Computed values

Ge$_{4}$Se$_{3}$S (#8) by r2SCAN+rVV10 => ΔE$_{mix}$ vs. P3m1 GeS and P3m1 GeSe 3.913 meV per atom
Ge$_{8}$Se$_{5}$S$_{3}$ (#8) by DFT-HSE06 (remark: doubtful: it includes the strain energy of another functional's geometry) => ΔE$_{mix}$ vs. P3m1 GeS and P3m1 GeSe 4.675 meV per atom